Simulation summary

Q: What does r2SCAN-D4/SMD//B3LYP-D4 give for the aqueous HCl + Si(OH)₃(OHf(OH)₃) reaction that gives Si(OH)₄ + HfCl(OH)₃ (in pure water, 1 M undissociated molecules, continuum solvation only) (remark: checked against only a few measurements)?
A: The Gibbs energy of reaction at 25 °C is -30.2 kJ/mol.

Q: What does LC-ωPBE-D3(BJ)/SMD//B3LYP-D4 give for the aqueous reaction H2O + [B(OH)3(OSiH3)]⁻ → [B(OH)4]⁻ + SiH3(OH) (undissociated molecules at 1 mol/L in pure water, no explicit solvent) (remark: checked against only a few measurements)?
A: The Gibbs energy of reaction at 25 °C is 6.3 kJ/mol.

Task: estimate the r2SCAN-D4/SMD//B3LYP-D4 result for the aq. reaction producing NH₃ + InBrCl₂(H₂O) from HBr + InCl₂(NH₂)(H₂O) (in pure water, 1 M undissociated molecules, continuum solvation only) (remark: checked against only a few measurements).
Answer: Gibbs energy of reaction at 25 °C -49.9 kJ/mol

Q: What does DLPNO-CCSD(T)/CBS//B3LYP-D4 plus ωB97M-V/SMD solvation give for the solution-phase reaction H₃PO₄ + SiH(OH)(SiH₃)₂ → H₂O + P(O)(OH)₂(OSiH(SiH₃)₂) with water as the solvent (in pure water, 1 M undissociated molecules, continuum solvation only) (remark: checked against only a few measurements)?
A: The Gibbs energy of reaction at 25 °C is 0.4 kJ/mol.

Task: estimate the ωB97M-V/C-PCM//B3LYP-D4 result for the aqueous HF + SiF₃(N(SiH₃)₂) reaction that gives SiF₄ + SiH₃(NHSiH₃) (in pure water, 1 M undissociated molecules, continuum solvation only) (remark: checked against only a few measurements).
Answer: Gibbs energy of reaction at 25 °C -51.4 kJ/mol

Q: What does ωB97M-V/SMD//B3LYP-D4 give for the aq. reaction producing CH₃COOH + SiH₂(OH)(OSbH₂) from CH₃C(O)OOH + SiH₂(OH)(SbH₂) (in pure water, 1 M undissociated molecules, continuum solvation only) (remark: checked against only a few measurements)?
A: The Gibbs energy of reaction at 25 °C is -427.7 kJ/mol and the electronic energy of reaction is -433.7 kJ/mol.

Task: estimate the LC-ωPBE-D3(BJ)/SMD//B3LYP-D4 result for the aq. reaction producing H₂O + Si(SiH₃)₃(OSiH₃) from H₂O₂ + Si(SiH₃)₄ (in pure water, 1 M undissociated molecules, continuum solvation only) (remark: checked against only a few measurements).
Answer: Gibbs energy of reaction at 25 °C -453.8 kJ/mol

Task: estimate the LC-ωPBE-D3(BJ)/SMD//B3LYP-D4 result for the reaction Si(CH₃)₃(NHSi(OH)₃) + HF → Si(CH₃)₃(NH₂) + SiF(OH)₃ in aqueous solution (in pure water, 1 M undissociated molecules, continuum solvation only) (remark: checked against only a few measurements; the continuum hydrates HF too weakly).
Answer: Gibbs energy of reaction at 25 °C -62.8 kJ/mol

Q: What does r2SCAN-D4/SMD//B3LYP-D4 give for H₂O₂ + Y(OH)₂(OYF₂(H₂O))(H₂O) = YF₂(OOH)(H₂O) + Y(OH)₃(H₂O) (aqueous, left to right) (in pure water, 1 M undissociated molecules, continuum solvation only) (remark: checked against only a few measurements)?
A: The Gibbs energy of reaction at 25 °C is 21.4 kJ/mol.

Q: What does r2SCAN-D4/SMD//B3LYP-D4 give for the aq. reaction producing SiHF(OH)₂ + SiH₄ from HF + SiH(OH)₂(SiH₃) (in pure water, 1 M undissociated molecules, continuum solvation only) (remark: checked against only a few measurements; the continuum hydrates HF too weakly)?
A: The Gibbs energy of reaction at 25 °C is -164.7 kJ/mol.

Task: estimate the LC-ωPBE-D3(BJ)/SMD//B3LYP-D4 result for the aqueous H₂O + Ti(OH)₃(NHTi(OH)₃) reaction that gives Ti(OH)₃(NH₂) + Ti(OH)₄ (in pure water, 1 M undissociated molecules, continuum solvation only) (remark: checked against only a few measurements).
Answer: Gibbs energy of reaction at 25 °C -73.9 kJ/mol

Task: estimate the LC-ωPBE-D3(BJ)/SMD//B3LYP-D4 result for HCl + Y(OH)₂(OY(OH)₂(H₂O))(H₂O) = YCl(OH)₂(H₂O) + Y(OH)₃(H₂O) (aqueous, left to right) (in pure water, 1 M undissociated molecules, continuum solvation only) (remark: checked against only a few measurements).
Answer: Gibbs energy of reaction at 25 °C -38.3 kJ/mol

Q: What does LC-ωPBE-D3(BJ)/SMD//B3LYP-D4 give for the aq. reaction producing SiF₄ + SiF₃(OH) from HF + SiF₃(OSiF₃) (in pure water, 1 M undissociated molecules, continuum solvation only) (remark: checked against only a few measurements; the continuum hydrates HF too weakly)?
A: The Gibbs energy of reaction at 25 °C is -23.5 kJ/mol.

Q: What does PBE0-D3(BJ)/SMD//B3LYP-D4 give for the aqueous reaction Si(OH)2(OSiH3)(CH(CH3)2) + HF → SiF(OH)2(CH(CH3)2) + SiH3(OH) (in pure water, 1 M undissociated molecules, continuum solvation only) (remark: checked against only a few measurements; the continuum hydrates HF too weakly)?
A: The Gibbs energy of reaction at 25 °C is -29.5 kJ/mol.

Q: What does LC-ωPBE-D3(BJ)/SMD//B3LYP-D4 give for the aq. reaction producing SiH₃(NH₂) + Si(NH₂)₄ from NH₃ + Si(NH₂)₃(NHSiH₃) (in pure water, 1 M undissociated molecules, continuum solvation only) (remark: checked against only a few measurements)?
A: The Gibbs energy of reaction at 25 °C is 12.8 kJ/mol.

Q: What does LC-ωPBE-D3(BJ)/SMD//B3LYP-D4 give for the aq. reaction producing SiH₃(NH₂) + SiF(OH)₂(NH₂) from HF + Si(OH)₂(NH₂)(NHSiH₃) (in pure water, 1 M undissociated molecules, continuum solvation only) (remark: checked against only a few measurements; the continuum hydrates HF too weakly)?
A: The Gibbs energy of reaction at 25 °C is -72.1 kJ/mol.

Q: What does ωB97M-V/SMD//B3LYP-D4 give for the aqueous reaction HCl + Si(OH)3(OSiF3) → SiF3Cl + Si(OH)4 (undissociated molecules at 1 mol/L in pure water, no explicit solvent) (remark: checked against only a few measurements)?
A: The Gibbs energy of reaction at 25 °C is 31.0 kJ/mol and the electronic energy of reaction is 34.4 kJ/mol.

Q: What does DLPNO-CCSD(T)/CBS//B3LYP-D4 plus ωB97M-V/SMD solvation give for the solution-phase reaction Si(CH₃)₃(OSiF₃) + H₃PO₄ → Si(OH)(CH₃)₃ + SiF₃(OP(O)(OH)₂) with water as the solvent (in pure water, 1 M undissociated molecules, continuum solvation only) (remark: checked against only a few measurements)?
A: The Gibbs energy of reaction at 25 °C is 35.3 kJ/mol.

Q: What does PBE0-D3(BJ)/SMD//B3LYP-D4 give for the aqueous reaction H2O + H8O12Si4 (SMILES O[Si]1(O)O[Si](O)(O)O[Si](O)(O)O[Si](O)(O)O1) → Si(OH)3(OSi(OH)2(OSi(OH)2(OSi(OH)3))) (in pure water, 1 M undissociated molecules, continuum solvation only) (remark: checked against only a few measurements)?
A: The Gibbs energy of reaction at 25 °C is 13.9 kJ/mol.

Task: estimate the LC-ωPBE-D3(BJ)/SMD//B3LYP-D4 result for Zr(OH)₃(OZr(OH)₃) + H₂O → 2 Zr(OH)₄ in water (in pure water, 1 M undissociated molecules, continuum solvation only) (remark: checked against only a few measurements).
Answer: Gibbs energy of reaction at 25 °C 4.0 kJ/mol

Task: estimate the r2SCAN-D4/SMD//B3LYP-D4 result for the aqueous reaction HOOCCOOH + Sn(OH)3(OIn(OH)2(H2O)) → Sn(OH)3(OC(O)(C(O)(OH))) + In(OH)3(H2O) (in pure water, 1 M undissociated molecules, continuum solvation only) (remark: checked against only a few measurements).
Answer: Gibbs energy of reaction at 25 °C -2.7 kJ/mol

Task: estimate the PBE0-D3(BJ)/SMD//B3LYP-D4 result for the aq. reaction producing SiH₂Cl(SiH₃) + SiH₄ from HCl + SiH₂(SiH₃)₂ (in pure water, 1 M undissociated molecules, continuum solvation only) (remark: checked against only a few measurements).
Answer: Gibbs energy of reaction at 25 °C -67.8 kJ/mol

Q: What does ωB97M-V/SMD//B3LYP-D4 give for the aqueous reaction SiF3(Si(SiH3)3) + H2O2 → SiF3(OSi(SiH3)3) + H2O (undissociated molecules at 1 mol/L in pure water, no explicit solvent) (remark: checked against only a few measurements)?
A: The Gibbs energy of reaction at 25 °C is -496.9 kJ/mol and the electronic energy of reaction is -511.3 kJ/mol.

Q: What does r2SCAN-D4/SMD//B3LYP-D4 give for the aqueous reaction H2O2 + H14Si9 (SMILES [SiH2]1[SiH]2[SiH2][SiH]3[SiH2][SiH]1[SiH2][SiH]3[SiH2]2) → H2O + H14OSi9 (SMILES O[Si]12[SiH2][SiH]3[SiH2][SiH]([SiH2][SiH]1[SiH2]3)[SiH2]2) (undissociated molecules at 1 mol/L in pure water, no explicit solvent) (remark: checked against only a few measurements)?
A: The Gibbs energy of reaction at 25 °C is -391.5 kJ/mol.

Q: What does r2SCAN-D4/SMD//B3LYP-D4 give for the aqueous reaction HBr + Zn(OH)(OZn(OH)(H2O)2)(H2O)2 → ZnBr(OH)(H2O)2 + Zn(OH)2(H2O)2 (undissociated molecules at 1 mol/L in pure water, no explicit solvent) (remark: checked against only a few measurements)?
A: The Gibbs energy of reaction at 25 °C is -56.0 kJ/mol.

Task: estimate the ωB97M-V/C-PCM//B3LYP-D4 result for the aq. reaction producing CH₃COOH + GeF₂(GeH₃)(OGeH₃) from CH₃C(O)OOH + GeF₂(GeH₃)₂ (in pure water, 1 M undissociated molecules, continuum solvation only) (remark: checked against only a few measurements).
Answer: Gibbs energy of reaction at 25 °C -372.8 kJ/mol

Q: What does ωB97M-V/SMD//B3LYP-D4 give for the aq. reaction producing NH₃ + HfF(OH)₃ from HF + Hf(OH)₃(NH₂) (in pure water, 1 M undissociated molecules, continuum solvation only) (remark: checked against only a few measurements; the continuum hydrates HF too weakly)?
A: The Gibbs energy of reaction at 25 °C is -135.7 kJ/mol and the electronic energy of reaction is -121.4 kJ/mol.

Task: estimate the PBE0-D3(BJ)/SMD//B3LYP-D4 result for the solution-phase reaction H₃PO₄ + Si(OH)₃(CH₂SiH₃) → SiH₃(CH₃) + Si(OH)₃(OP(O)(OH)₂) with water as the solvent (in pure water, 1 M undissociated molecules, continuum solvation only) (remark: checked against only a few measurements).
Answer: Gibbs energy of reaction at 25 °C -83.2 kJ/mol

Task: estimate the ωB97M-V/C-PCM//B3LYP-D4 result for the aq. reaction producing Si(OH)(ONH₂)(NHSiH₃)₂ + SiH₃(NH₂) from NH₂OH + Si(OH)(NHSiH₃)₃ (in pure water, 1 M undissociated molecules, continuum solvation only) (remark: checked against only a few measurements).
Answer: Gibbs energy of reaction at 25 °C -26.3 kJ/mol

Task: estimate the ωB97M-V/C-PCM//B3LYP-D4 result for the aq. reaction producing GeHF(GeH₃)₂ + H₂ from HF + GeH₂(GeH₃)₂ (in pure water, 1 M undissociated molecules, continuum solvation only) (remark: checked against only a few measurements).
Answer: Gibbs energy of reaction at 25 °C -24.4 kJ/mol

Task: estimate the r2SCAN-D4/SMD//B3LYP-D4 result for the aq. reaction producing H₂O + SiF₂(OH)(SiH₃) from SiHF₂(SiH₃) + H₂O₂ (in pure water, 1 M undissociated molecules, continuum solvation only) (remark: checked against only a few measurements).
Answer: Gibbs energy of reaction at 25 °C -452.1 kJ/mol

Task: estimate the ωB97M-V/SMD//B3LYP-D4 result for the aqueous reaction HF + H8Si4 (SMILES [SiH2]1[SiH2][SiH2][SiH2]1) → SiH2F(SiH2SiH2SiH3) (undissociated molecules at 1 mol/L in pure water, no explicit solvent) (remark: checked against only a few measurements; the continuum hydrates HF too weakly).
Answer: Gibbs energy of reaction at 25 °C -128.6 kJ/mol and electronic energy of reaction -157.4 kJ/mol